{"formula": "Co(CH3N(CH2)CH2CH2N(CH3)CH3)Cl2* → CoCl2* + CH3N(CH2)CH2CH2N(CH3)CH3* on the Al/Co-terminated CoAl(110) surface", "xc": "harmonic transition-state theory on RPBE//rev-vdW-DF2", "remark": "the barrier may be too low, as DFT didn't follow the whole path", "log10 kf(200 °C) in s⁻¹": 4.8, "log10 kf(300 °C) in s⁻¹": 6.3, "log10 kf(400 °C) in s⁻¹": 7.3, "common logarithm of the rate constant of the back reaction in s⁻¹ per site, at 300 °C and unit coverages": 5.4}
{"formula": "wurtzite Al0.67Sc0.33N(0001) capacitor with short-circuited Al(111) electrodes", "case": "film thickness: 12 cation planes, alloy order: zigzag minority-cation chains, electrodes: fcc Al strained to the film, interfaces: abrupt, single domain, plane order: tail to head of P", "xc": "r2SCAN+rVV10", "remark": "not checked against measurements; an electrode reconstructed", "out-of-plane polar cation–anion displacement in cation layer 1 [Å]": 0.49, "out-of-plane polar cation–anion displacement in cation layer 2 [Å]": 0.51, "out-of-plane polar cation–anion displacement in cation layer 3 [Å]": 0.51, "out-of-plane polar cation–anion displacement in cation layer 4 [Å]": 0.51, "out-of-plane polar cation–anion displacement in cation layer 5 [Å]": 0.51, "out-of-plane polar cation–anion displacement in cation layer 6 [Å]": 0.51}
{"formula": "the reaction Ti(N(CH3)2)Cl2* → TiCl2* + N(CH3)2* on N/Ti-terminated TiN(100)", "xc": "r2SCAN+rVV10//rev-vdW-DF2", "remark": "this method puts whole depositions too far uphill", "reaction energy with each species adsorbed separately [eV]": 0.91}
{"formula": "Si–C bond cleavage in the SiC or SiCO cluster model Si(OH)3-CH2SiH3 by F⁻ in aqueous solution", "case": "no further explicit waters, etchant at 1 mol/L, associative path", "xc": "DLPNO-CCSD(T)/CBS//B3LYP-D4 plus ωB97M-V/SMD solvation", "remark": "this method missed its lab check; B3LYP-D4 and ωB97M-V disagree, so the saddle may be misplaced; with so few waters the separated reactants lie too high, so the etchant seems too reactive", "overall free-energy barrier ΔG‡ (25 °C, largest climb from the reactants or any earlier minimum) [kJ/mol]": 81.6, "log10 of the per-bond transition state theory rate in s⁻¹ at 25 °C in 1 M etchant": -1.5}
{"formula": "F⁻ attack on a NbO(OH)2-ONbO(OH)2 cluster representing Nb2O5 with Nb–O bond rupture in aqueous medium", "case": "3 additional explicit waters, etchant concentration 1 mol/L, via initial coordination of the entering group to the metal", "xc": "r2SCAN-D4/SMD//B3LYP-D4", "remark": "this method missed its lab check; the change with temperature is unreliable; the metal has fewer neighbors than in many solids, so may react far more easily than its film; the metal may hold too few waters; ωB97M-V's barriers on metals are below measured ones; forms with a further bridge, which can be much lower, were left out", "log10 of the per-bond transition state theory rate in s⁻¹ at 80 °C in 1 M etchant": 6.1}
{"formula": "gas-phase reaction RhBr3 → RhBr2 + Br", "xc": "r2SCAN-D4//PBE0-D3(BJ)", "remark": "not checked against measurements; a ground state's spin is unsure", "bond dissociation energy at 298 K (as an enthalpy) [kJ/mol]": 201.5}
{"formula": "amorphous InGaO_x (In/Ga = 1/5)", "case": "O atom (bonded to 3 Ga; 3.57 Å from the defect) at interstitial H (charge -1; as a hydroxyl; nearest metals Ga at 2.5 Å, Ga at 2.5 Å, Ga at 2.7 Å, Ga at 3.0 Å and Ga at 3.1 Å)", "xc": "DFT-r2SCAN", "remark": "not checked against measurements; a learned potential made the glass; metals trap two of the electrons, and in HSE06 such forms are almost never as stable as charge +1; includes a lasting rearrangement of the glass; without the cell's charged background, about 0.2 eV higher per unit of positive charge; with the core hole its sign may differ", "initial-state O 1s binding energy relative to the average for oxygen in the defect-free film [eV]": 0.59, "O 1s BE shift (initial state only, same atom, defective minus pristine) [eV]": 0.01}
{"formula": "Ge–Ge bond cleavage in the SiGe cluster model Ge(SiH3)2(OH)-GeH3 by HF2⁻ in aqueous solution", "case": "3 extra explicit H2O, [etchant] = 1 M, direct route, no adduct", "xc": "PBE0-D3(BJ)/SMD//B3LYP-D4", "remark": "this method missed its lab check; ωB97M-V's barriers for Ge and SiGe are far above those from measured etch rates", "overall free-energy barrier ΔG‡ (25 °C, largest climb from the reactants or any earlier minimum) [kJ/mol]": 143.1, "log10 of the per-bond transition state theory rate in s⁻¹ at 25 °C in 1 M etchant": -12.3}
{"formula": "Ge", "case": "vacancy-F pair (Va_{Ge}–F_{i}), M_tot = 0 μ_B at q = +1, M_tot = 1 μ_B at q = 0", "xc": "r2SCAN + one-dimensional multiphonon theory with HSE06 coupling", "remark": "one charge would lose its carrier to a band; such values missed their lab check badly, and real capture can be far faster", "direct multiphonon hole capture cross-section at 300 K, charge state 0 [cm²]": 4.1e-15}
{"formula": "2H-WSe2:Nb (P63/mmc, [Nb] = 6.7×10²⁰ cm⁻³, 4.17% of W sites)", "case": "ordered uncharged dopants in a bulk layered crystal, r2SCAN+rVV10-optimized lattice of the undoped material, spin-orbit effects ignored", "xc": "r2SCAN on r2SCAN+rVV10 geometries", "remark": "the same calculation in HSE06 missed its lab check", "optical m* (undoped host, RBA, same hole density p) [m_e]": 0.858, "unscreened plasma frequency ħω_p (rigid-band model of the undoped host, same hole density) [eV]": 1.04}
{"formula": "AlAs", "case": "As-site H (HAs)", "xc": "G0W0@r2SCAN + r2SCAN relaxation energies", "remark": "not converged with the cell's size; not checked against measurements", "transition level ε(0/2+) measured from the VBM [eV]": 1.03}
{"formula": "first intermediate in the aqueous cleavage of the Zr-N bond of Zr(OH)3-NHZr(OH)3 (a cluster model of the oxidised surface of a nitride of Zr) by H2O2 (keeping its O-O bond)", "case": "3 further explicit waters, etchant at 1 mol/L, a path on which the metal first binds the new group; at this point: with the bond whole and a new group other than water on the metal", "xc": "ωB97M-V/SMD//B3LYP-D4", "Zr(central)–N(leaving) Wiberg index": 0.39, "IAO charge on the central Zr atom [e]": 1.70, "intrinsic atomic orbital (IAO) charge of the departing nitrogen [e]": -0.98}
{"formula": "originally adsorbate-free Si(100) with buckled dimer rows in p(2×2) order, with 8.5 H nm⁻² added by adsorption", "case": "removal of one surface atom as SiH4(g), 1.18 nm² supercell", "xc": "RPBE//r2SCAN+rVV10", "remark": "not checked against measurements; a rebuilt layer, which a real surface needn't reach; an upper bound", "lowest removal energy found among the sites, with any ligands supplied by the surface [eV]": 3.54}
{"formula": "amorphous InGaZnO_x (In/Ga/Zn molar ratio 3/1/1)", "case": "In atom (bonded to 5 O; 3.21 Å from the defect) at interstitial H (charge -1; as a hydroxyl; nearest metals In at 2.6 Å, In at 2.6 Å, In at 3.2 Å, Ga at 3.3 Å and Zn at 3.7 Å)", "xc": "HSE06 on r2SCAN geometries", "remark": "such values missed their lab check, which had only other elements; a learned potential made the glass; metals trap two of the electrons, and in HSE06 such forms are almost never as stable as charge +1", "quadrupole coupling constant C_Q of ¹¹⁵In [MHz]": 348}
{"formula": "perovskite modification of SrTiO3", "case": "(110) film clamped to the lattice of SrVO3, space group Imm2, pseudocubic axes a ≤ b, single domain at 0 K and fixed strain", "xc": "r2SCAN+rVV10 with PBEsol's Born charges and ε∞", "remark": "this method missed its lab check; a very soft mode makes the permittivity uncertain normal to the film; functionals disagree over twofold along one direction; functionals disagree on whether it's polar; the cell is polar, so this may be a frozen ferroelectric's response; omits the quantum motion that keeps real SrTiO3 non-polar", "lowest principal static dielectric constant": 115, "intermediate principal static dielectric constant": 463, "ε_static (largest eigenvalue)": 1250}
{"formula": "Wulff-shaped particle of tetragonal (P42/nmc) HfO2", "case": "bare, from bulk and surface energies alone", "xc": "r2SCAN+rVV10", "remark": "this method missed its lab check; rough under about 2 nm", "equivalent sphere diameter below which it is more stable than the monoclinic (P21/c) phase (at that phase's density) [nm]": 1.0}
{"formula": "the gas-phase reaction WOCl4 → WCl4 + O", "xc": "a collision-limit estimate on ωB97M(2)//PBE0-D3(BJ)", "remark": "not checked against measurements", "upper bound on log10(k∞/s⁻¹) at 200 °C": -49.1, "upper bound on log10(k∞/s⁻¹) at 300 °C": -37.5, "upper bound on log10(k∞/s⁻¹) at 400 °C": -29.4}
{"formula": "surface step MoF6* + SiCl3* → MoF5* + SiCl3F* on the silicon-terminated (112) face of tetragonal MoSi2", "xc": "r2SCAN+rVV10//rev-vdW-DF2", "remark": "the same calculation in rev-vdW-DF2 missed its lab check; the path may rise further; only an estimate, as no saddle converged; further bonds break past the saddle", "reaction barrier referenced to the separately adsorbed reactants [eV]": 0.53}
{"formula": "alpha-quartz SiO2", "sg": "P3221, #154", "case": "C-Ge pair (CSi–GeSi), charge 0, C1 symmetry, local vibrational mode: the 3rd highest of 5, in a phonon gap", "xc": "DFT-r2SCAN", "fraction of the mode's kinetic energy localized on the defect's C atom": 0.54, "fractional contribution to the kinetic energy of the mode from one oxygen atom located 1.40 Å from the defect carbon": 0.09, "fractional contribution to the kinetic energy of the mode from one oxygen atom located 1.38 Å from the defect carbon": 0.03, "tilt of the defect C atom's oscillation direction away from the c-axis [°]": 35}
{"formula": "monoclinic HfO2(001) sandwiched between TaN(001) electrodes", "case": "Ta atom (bonded to 5 N at 2.06 to 2.51 Å and 1 O at 2.13 Å; in the electrode's outer plane) in a stack", "xc": "r2SCAN ΔSCF", "remark": "atoms' shifts narrowly missed their lab check; one small model of the interface; the stack has a lower, rebuilt form", "Fermi-referenced Ta 4f binding energy of the solid minus the vacuum-referenced value for TaF5 gas [eV]": -11.33, "Ta 4f core-level shift (CLS) with respect to the mean line inside the electrode [eV]": 0.62}
{"formula": "Zr_Ti substitutional defect at the 180° DW on (100) in tetragonal PbTiO3", "case": "coherently strained on SrTiO3, defect in the 0 charge state at (0.5, 0.5, 0.5) of the non-polar reference cell, areal defect density on the wall 1/145 Å⁻²", "xc": "LDA on r2SCAN+rVV10 geometries", "remark": "not checked against measurements", "E_bind (defect–wall, positive when attractive) [eV]": 0.091, "absolute energy difference between the two domains [eV]": 0.001}
{"formula": "V_O near the SiO2/4H-SiC(11-20) interface", "case": "at a depth of 3.0 Å in amorphous SiO2 from interface 2, 2-fold coordinated by Si", "xc": "DFT-HSE06", "remark": "one site in one model", "net spin moment of the cell at charge +1 [μB]": 1, "shortest distance between Si atoms on opposite sides of the vacancy, charge state +1 [Å]": 3.27, "largest atomic Hirshfeld spin population, on Si, charge state +1 [μB]": 0.34}
{"formula": "organosilicate glass (SiCOH) with 25% of the bridging O atoms replaced by CH2 (Si32C16O48H32 supercell)", "case": "reaction Si-C + NH3 → Si-NH2 + H-C of one molecule with one Si-C bond, attack at the Si of one SiO2C2 unit, 1.85 Å bond taken as typical, leaving C attached to 2 H and 2 Si at 110°, 110° and 111° to this bond", "xc": "PBE0-D3(BJ) on r2SCAN+rVV10 geometries", "remark": "the glass is a bond-switching model", "calculated zone-centre energy gap of the cell prior to the molecule's arrival [eV]": 7.17, "calculated Γ–Γ gap of the periodic cell at the reactant-complex geometry [eV]": 7.21, "calculated transition-state band gap at Γ [eV]": 6.36, "calculated Γ-point band gap of the product supercell [eV]": 6.91}
{"formula": "β-Si3N4", "case": "Si-site Nb (NbSi)", "xc": "DFT-HSE06", "remark": "less sure for a partly filled d or f shell; the host's gap may be too narrow; this method missed its lab check", "transition level ε(0/+) measured from the VBM [eV]": 2.55, "donor ionization energy (0/+) [eV]": 3.21, "acceptor ionization energy (−/0) [eV]": 3.91, "transition level ε(−/0) measured down from the CBM [eV]": 1.86, "transition level ε(2−/−) measured from the VBM [eV]": 5.14, "transition level ε(2−/−) measured down from the CBM [eV]": 0.62}
{"formula": "loss of one H atom from adsorbed HCOOH to the Rh(111) surface, leaving COOH* and H*, at a CO precoverage of 6.0 per nm²", "case": "supercell area of 1.01 nm²", "xc": "RPBE//rev-vdW-DF2", "remark": "not checked against measurements", "reaction energy with each species adsorbed separately [eV]": -0.16}
{"formula": "surface reaction CH3C(O)O* + O* ⟶ CH2C(O)O* + OH* on the Mo(111) slab", "xc": "RPBE//rev-vdW-DF2", "reaction barrier referenced to the separately adsorbed reactants [eV]": 0.65}
{"formula": "gas-phase reaction Sn(OiPr)4 + HF → SnF(OiPr)3 + iPrOH", "xc": "PBE0-D3(BJ)", "remark": "not checked against measurements; the saddle lies below the separated products; the reactants first form a complex; the barrier from the reactants' complex may be much higher", "ΔH‡ (298 K), one step, relative to separated reactants [kJ/mol]": -31.3, "ΔS_act at 298 K, 1 bar (one step, reactants at infinite separation) [J/(mol K)]": -135}
{"formula": "P21/c Hf0.5Zr0.5O2 with 12.5% of the cations replaced by In and 12.5% by Nb", "case": "0 GPa, Hf12Zr12In4Nb4O64 quasirandom supercell, single configuration", "xc": "HSE06 on r2SCAN+rVV10 geometries", "remark": "not checked against measurements", "calculated VBM–CBM gap (counting any defect levels) [eV]": 4.40}
{"formula": "gas-phase dissociation CHCl=CHCl → CHClCCl + H", "case": "parent molecule: (Z)-1,2-dichloroethylene", "xc": "CCSD(T)//ωB97X-D3(BJ)", "remark": "not checked against measurements", "energy required to break the bond at T = 0 K [eV]": 4.66}
{"formula": "elementary step SiClI2* + * → SiClI* + I* on CoSi2(111) with Si termination", "xc": "optB88-vdW//rev-vdW-DF2", "remark": "the same calculation in rev-vdW-DF2 missed its lab check", "activation energy from the adsorbed reactant [eV]": 0.05}
{"formula": "a shorted capacitor of wurtzite AlN (0001) between Pt(110) electrodes", "case": "8 cation planes thick, fcc Pt strained to fit the film, abrupt single-domain model", "xc": "LDA on r2SCAN+rVV10 geometries", "remark": "the same calculation in HSE06 missed its lab check; an electrode reconstructed", "electron barrier Φe at the interface with negative bound polarization charge [eV]": 3.15, "Φn (P pointing toward the interface) [eV]": 2.99, "hole injection barrier at the electrode from which the polarization points away [eV]": 1.17, "hole Schottky barrier height with polarization pointing toward the interface [eV]": 1.33}
{"formula": "Pca2₁ HfO2 with 12.5% Ta on cation sites and 6.25% N on anion sites", "case": "no applied stress, random alloy modelled by one Hf28Ta4O60N4 SQS, single-domain, axis convention: 1 the longest axis, 3 parallel to P on the fluorite-referenced branch", "xc": "DFT (LDA)", "remark": "not checked against measurements", "C44 [GPa]": 95, "C55 [GPa]": 102, "C66 [GPa]": 144}